Calculated properties

r2SCAN gives SnHfO4 (P21/m, #11) (remark: doubtful: it includes the strain energy of another functional's geometry) a formation energy per atom of -2.7 eV per atom.
PBE predicts that P substituting for As in TaAs (I41md) (1 in 18) has an energy of substitution of -0.8 eV.
PBE+D3 predicts that the Zn3Hg2SeTe4(0 1 0) surface (Imm2, #44) (8.7-Å-thick slab) has a theoretical energy band gap of 1.2 eV.
SevenNet-l3i5+D3(BJ) (machine-learned potential) predicts that Tl2O (R-3m, #166) has a formation energy per atom of -0.6 eV per atom. As measured, Tl2O (R-3m) has a formation enthalpy of -43.18 kcal/mol (298 K).
PBEsol predicts that a neutral As vacancy defect (VAs) (next to 3 Al and 1 Ga) in Al2GaPAs2 (P3m1, #156) (calculated in a cell of 24 atoms) (remark: doubtful) has a theoretical largest Eg near the Fermi energy of 0.286 eV.
r2SCAN predicts that a neutral Hf vacancy defect (VHf) in MoHfN2 (P3m1, #156) (36 atoms per supercell, pure elements as reference) has a formation energy E_f of 0.1 eV.
revTPSS gives Pd2Se2TeS (P21, #4) a mean atomic volume of 24 Å³ per atom.
PET-OMat-S (machine-learned potential) predicts that the WK2Cl6(1 1 1) surface (Fm-3m, #225) (11.5-Å-thick slab) has a specific surface energy of 0.0 J/m2.